First-principles data

r2SCAN+rVV10 predicts that the reaction Mo(cht)(CO)3 → C10H7MoO3* + H* (by C-H scission, on the surface's metal atoms; Mo(cht)(CO)3 = tricarbonyl(cycloheptatriene)molybdenum) at a full inhibitor layer of trimethoxy(propyl)silane (bound by Si(nPr)(OMe)3 → SiC5H13O2* + CH3O*; 1.7 per nm²) on pristine (100) surface of TiN (1.78 nm² cell) (remark: an unconfirmed saddle) has a Bader charge of the reacting C atom at the transition state of -0.33 e and a Bader charge of the reacting H atom at the transition state of -0.35 e.

r2SCAN+rVV10 gives the reaction [C6H8]H* + RuO4 → [C6H8]ORuO2(OH)* at a full inhibitor layer of 1-hexyne (bound by BuCCH → C6H9* + ½ H2; 6.3 per nm²) on clean Ru(0001) (1.57 nm² cell) (remark: an unconfirmed saddle) a Bader charge of the reacting C atom at the transition state of -0.09 e and a Bader charge of the reacting H atom at the transition state of 0.45 e.

r2SCAN+rVV10 predicts that the reaction Ru(tmm)(CO)3 → C7H5O3Ru* + H* (by C-H scission; Ru(tmm)(CO)3 = tricarbonyl(trimethylenemethane)ruthenium) at a full inhibitor layer of aniline (bound by aniline → C6H6N* + ½ H2; 2.7 per nm²), less one molecule per cell, on clean W(110) (1.48 nm² cell) has a Bader charge of the reacting C atom at the transition state of -0.62 e and a Bader charge of the reacting H atom at the transition state of -0.23 e.

r2SCAN+rVV10 predicts that the reaction Ru(tmm)(CO)3 → C7H5O3Ru* + H* (by C-H scission; Ru(tmm)(CO)3 = tricarbonyl(trimethylenemethane)ruthenium) on clean Cu(111) (0.88 nm² cell) has a Bader charge of the reacting C atom at the transition state of -0.43 e and a Bader charge of the reacting H atom at the transition state of -0.11 e.

r2SCAN+rVV10 gives the reaction Mo(PhEt)2 → C16H19Mo* + H* (by C-H scission, on the surface's metal atoms; Mo(PhEt)2 = bis(ethylbenzene)molybdenum) on bare cubic TaN(100), distorted (1.54 nm² cell) (remark: a structure isn't fully relaxed; the ideal slab's distortion is peculiar to this cell) a Bader charge of the reacting C atom at the transition state of -0.47 e and a Bader charge of the reacting H atom at the transition state of -0.14 e.

r2SCAN+rVV10 predicts that the reaction [C10H22Si]H* + RuO4 → [C10H22Si]ORuO2(OH)* at a full inhibitor layer of (dimethylamino)dimethyl(octyl)silane (bound by SiMe2(nOct)(NMe2) + H* → SiC10H23* + C2H7N; 2.8 per nm²), less one molecule per cell, on amorphous SiO2 with 4.1 OH/nm² (1.45 nm² cell) (remark: one patch of a glass that a learned potential made; the reference layer relaxed to a lower form; the slab has a lower form) has a Bader charge of the reacting C atom at the transition state of -0.09 e and a Bader charge of the reacting H atom at the transition state of 0.37 e.

r2SCAN+rVV10 predicts that the reaction C5H4N* + H2O → pyridine + OH* at a full inhibitor layer of pyridine (bound by pyridine → C5H4N* + ½ H2; 4.2 per nm²) on bare Pt(111) (1.67 nm² cell) has a Bader charge of the reacting C atom at the transition state of 0.29 e, a Bader charge of the reacting N atom at the transition state of -1.21 e, a Bader charge of the reacting O atom at the transition state of -1.05 e and a Bader charge of the reacting H atom at the transition state of 0.32 e.